Simulation summary

Boltzmann equation in PET-MAD, on a structure that the potential relaxed and DFT didn't predicts that KZnInTe3 (P4_12_12) (temperature: 300) has a share of the lattice thermal conductivity that is tunnelling between modes at 300 K by the Boltzmann equation in a learned potential of 20.93 %, a share of the heat-carrying phonons' scattering that is by four-phonon collisions at 300 K by the Boltzmann equation in a learned potential of 11.0 %, a free path beyond which half of the heat is carried at 300 K by the Boltzmann equation in a learned potential of 12.2 nm, a lattice thermal conductivity along a at 300 K by the Boltzmann equation in a learned potential of 0.45 W/(m K), a lattice thermal conductivity along b at 300 K by the Boltzmann equation in a learned potential of 0.45 W/(m K) and a lattice thermal conductivity along c at 300 K by the Boltzmann equation in a learned potential of 1.18 W/(m K).